DFT results

compound; case; functional; remark; result
bare, unpassivated (001) surface of the monoclinic polymorph of HfO₂; "Cl atom (bonded to Si; Cl-Si 2.16 Å) of intact adsorbed Si2Cl6, surface concentration Γ = 0.95 nm⁻²"; PBEsol ΔSCF on r²SCAN+rVV10 geometries; "not checked against measurements; the surface is metastable, as it has a lower form; at best metastable, as a reacted form is lower"; Cl 2p3/2 binding energy minus that of Cl bonded to Si in gaseous Si₂Cl₆ -2.90 eV
β-Si₃N₄ (0001) facet functionalized with NH₂ at 6.0/nm² and NH at 6.0/nm²; "Cl atom (in a molecule with no bond to the surface; bonded to Hf; one of 2 alike) of intact adsorbed HfCp2Cl2, surface concentration Γ = 0.67 nm⁻²"; PBEsol ΔSCF on r²SCAN+rVV10 geometries; not checked against measurements; core-level Cl 2p3/2 binding-energy shift (relative to Cl bonded to Hf in gaseous HfCp2Cl2) -1.10 eV
hydroxylated α-Al2O3(0001), with 5.1 terminal OH and 5.1 bridging OH per nm²; Cl atom (bonded to Al of the surface) of reacted BCl3 (split into BCl2 (on O) and Cl (on Al)), coverage 0.73 per nm²; HSE06 ΔSCF on r²SCAN+rVV10 geometries; "not checked against measurements; other products may be lower"; Cl 2p3/2 binding energy minus that of Cl bonded to B in gaseous BCl₃ -2.38 eV
hydroxylated rutile SnO2(110), with 4.7 terminal OH and 4.7 bridging OH per nm²; "Cl atom (in Cl5Si2; bonded to Si; one of 5 alike) of the adsorbed product of the step O-H* + Si2Cl6 → O-Si(SiCl3)Cl2* + HCl (SiCl3 = trichlorosilyl), coverage 0.78 per nm²"; PBEsol ΔSCF on r²SCAN+rVV10 geometries; "not checked against measurements; the product may have lower forms"; Cl 2p3/2 binding energy minus that of Cl bonded to Si in gaseous Si₂Cl₆ -1.29 eV